{"formula": "rhombohedral BaMgAgAu", "sg": "R3m", "xc": "r2SCAN", "cell volume per atom [A^3/atom]": 27.7}
{"formula": "rhombohedral Mg2Al3TiS8", "sg": "R-3m", "xc": "r2SCAN shifted to the HSE06 gap", "ordinary-ray index of refraction at a wavelength of 589 nm": 2.33, "index of refraction along c at a wavelength of 589 nm": 2.42}